Computed values

Al3 Ga1 S2 Se2 in Pm, monoclinic was studied in rVV10, where its E_f equals -0.81 eV atom⁻¹.
Within hybrid DFT (HSE06), Ni1 P1 Zr1 in P-6m2, hexagonal (remark: doubtful: it includes the strain energy of another functional's geometry) is found to have an E_f of -1.30 eV atom⁻¹.